Calculated properties

Task: estimate the r2SCAN+rVV10 result for Hg13Cd2 in R-3m.
Answer: V/N 25.1 Å³/atom

Q: What does band alignment (HSE06, as a correction to r2SCAN+rVV10) give for the Ti3CaBa2O9(001) surface in P4/mmm (remark: from the mean of two faces 3.3 eV apart; about 1.8 eV more on a face of like energy; the crystal distorts in a learned potential)?
A: The VBM offset below the O₂/H₂O redox level at pH 7 (HSE06) is -0.07 eV.

Task: estimate the HSE06 hybrid DFT result for arsenopyrite FeAsS.
Answer: theoretical smallest direct band-gap energy Eg,dir 1.66 eV
In experiments on it, the band gap is 0.78 eV.

Q: What does r2SCANh give for Hf3MgN in Pm-3m?
A: The magnetic moment per atom is 0.00 Bohr magnetons per atom.